Q: What does r2SCAN give for Ag2Cd2InGa [Pm]?
A: The lattice constant a is 5.541 Å, the cell length b is 3.076 Å, the unit-cell parameter c is 7.049 Å, the crystal density is 8.663 g/cm^3, the mean distance to the closest neighbouring atom is 2.850 Å and the β (conventional cell) is 94.08 degrees.